DFT results

[hybrid DFT (HSE06)] PtSeO₄ [Cmcm], at p = 2.5 GPa: volume per atom = 11.6 A^3/atom
[DFT (r2SCAN)] FeTi₃S₆ [R3̄]: volume per atom = 16.4 A^3/atom
[PET-OMAD-S (machine-learned potential)] WRu3 [Imm2], -4.5% uniaxial strain along [001]: volume per atom = 13.7 A^3/atom
[DFT (r2SCAN)] HgZn₃MnZr [R3m], uniaxially strained by +2.4% along [0001] (remark: doubtful): volume per atom = 17.0 A^3/atom
[EAM (force field)] Ni₁₄CoFe [Amm2]: volume per atom = 11.0 A^3/atom
[DFT (r2SCAN)] ordered Mg₀.₇₅Hg₀.₂₅S [P4̄3m]: volume per atom = 23.4 A^3/atom
[DFT (PBEsol)] Ti2WCo6Ni3 [R3m]: volume per atom = 11.1 A^3/atom
[HSE03] Zn₆CoLa [P4/mmm] (remark: not the ground state): volume per atom = 18.8 A^3/atom